{"formula": "(100) Bi2SeS2 surface", "sg": "#62", "xc": "r2SCAN+rVV10", "specific surface energy [J m-2]": 0.3}
{"formula": "(221) Ga6SnTe10 surface", "sg": "#5", "xc": "r2SCAN+rVV10", "remark": "perhaps lowered by a distortion", "specific surface energy [J m-2]": 0.4}
{"formula": "(11-22) Sr3CrS5 surface", "sg": "#193", "xc": "r²SCAN", "specific surface energy [J m-2]": 0.6}
{"formula": "Mg2Ni2Ga", "sg": "C2/c", "case": "(110) surface, no spin", "xc": "r²SCAN", "specific surface energy [J m-2]": 1.4}
{"formula": "(10-14) GdTa7O19 surface", "sg": "#188", "xc": "r²SCAN", "specific surface energy [J m-2]": 1.5}
{"formula": "(21-1) ZrW4O12 surface", "sg": "#14", "xc": "r2SCAN+rVV10", "specific surface energy [J m-2]": 0.9}
{"formula": "(105) Th5GeSe4 surface", "sg": "#71", "xc": "r²SCAN", "specific surface energy [J m-2]": 0.7}
{"formula": "(010) Mg2AsN3 surface", "sg": "#36", "xc": "r²SCAN", "specific surface energy [J m-2]": 1.5}
{"formula": "(20-1) BaHg2Sn2 surface", "sg": "#12", "xc": "r²SCAN", "specific surface energy [J m-2]": 0.5}
{"formula": "(20-21) TiPdGe surface", "sg": "#189", "xc": "r²SCAN", "remark": "perhaps lowered by a distortion", "specific surface energy [J m-2]": 1.6}
{"formula": "(21-31) LaPd5 surface", "sg": "#191", "xc": "GGA-PBEsol", "specific surface energy [J m-2]": 1.6}
{"formula": "Cu2ZnSiTeS3", "sg": "Pmn21", "case": "(120) surface", "xc": "r²SCAN", "specific surface energy [J m-2]": 0.2}
{"formula": "(001) Sc2Ti3Si4 surface", "sg": "#14", "xc": "r²SCAN", "specific surface energy [J m-2]": 2.0}
{"formula": "(110) cubic Laves phase LaMg2 surface", "xc": "r²SCAN", "specific surface energy [J m-2]": 0.9}
{"formula": "AgInSnS4", "sg": "Imma", "case": "(121) surface", "xc": "r²SCAN", "specific surface energy [J m-2]": 0.4}
{"formula": "Li4MgHg3", "sg": "Immm", "case": "(011) surface", "xc": "r²SCAN", "specific surface energy [J m-2]": 0.7}
{"formula": "(10-11) Zr6CI12 surface", "sg": "#148", "xc": "r²SCAN", "specific surface energy [J m-2]": 0.1}
{"formula": "(103) MgHgZn2S4 surface", "sg": "#121", "xc": "r2SCAN+rVV10", "specific surface energy [J m-2]": 0.7}
{"formula": "(331) InNbO3 surface", "sg": "#227", "xc": "r²SCAN", "specific surface energy [J m-2]": 0.8}
{"formula": "(121) Fe2NiB surface", "sg": "#62", "xc": "r²SCAN", "specific surface energy [J m-2]": 2.5}
{"formula": "Ag2CdSiSe2S2", "sg": "C2", "case": "(310) surface", "xc": "r²SCAN", "specific surface energy [J m-2]": 0.4}
{"formula": "holmium aluminate (HoAlO3)", "sg": "#221", "case": "(221) facet", "xc": "r²SCAN", "remark": "perhaps lowered by a distortion", "specific surface energy [J m-2]": 1.5}
{"formula": "(210) Ti5Te4 surface", "sg": "#87", "xc": "GGA-PBEsol", "specific surface energy [J m-2]": 0.7}
{"formula": "(110) ZrCu5 surface", "sg": "#216", "xc": "r²SCAN", "specific surface energy [J m-2]": 1.9}
{"formula": "(310) Ta8Mn surface", "sg": "#139", "case": "ISPIN = 1", "xc": "r²SCAN", "specific surface energy [J m-2]": 2.8}
{"formula": "(011) Sr2AgTaO6 surface", "sg": "#11", "xc": "r²SCAN", "specific surface energy [J m-2]": 1.2}
{"formula": "(211) BeSiSb2 surface", "sg": "#122", "xc": "r²SCAN", "remark": "may be polar", "specific surface energy [J m-2]": 0.9}
{"formula": "(111) Gd2ReO5 surface", "sg": "#85", "xc": "r²SCAN", "specific surface energy [J m-2]": 1.1}
{"formula": "(100) Cu8Ge surface", "sg": "#139", "xc": "r²SCAN", "specific surface energy [J m-2]": 1.6}
{"formula": "(12-32) CsLi6NbO6 surface", "sg": "#166", "xc": "r²SCAN", "specific surface energy [J m-2]": 0.7}
{"formula": "Cu2S3", "sg": "Fdd2", "case": "(100) surface, another cut", "xc": "r2SCAN+rVV10", "remark": "may be polar", "specific surface energy [J m-2]": 0.5}
{"formula": "tungsten digermanide (WGe2)", "sg": "#139", "case": "(101) facet", "xc": "r²SCAN", "specific surface energy [J m-2]": 1.5}